crystal & symmetry & theory & direct optical absorption coefficient α at λ = 589 nm [per μm] & theoretical maximum power conversion efficiency of a 0.5 μm thick solar cell from direct absorption [%] \\
\hline
stannic iodide & P$\bar{4}$3m & r²SCAN+rVV10 shifted to the HSE06 gap & 2.8 & 26.4 \\
pyrochlore Y$_{2}$V$_{2}$O$_{7}$ & - & r²SCAN+U shifted to the HSE06 gap & 0.00 & 7.6 \\
LiZrNiAl & F$\bar{4}$3m & r²SCAN shifted to the HSE06 gap & 63 & 26.0 \\
Rb$_{2}$NaEuCl$_{6}$ & Fm$\bar{3}$m & r²SCAN+rVV10 shifted to the HSE06 gap & 0.00 & 8.8 \\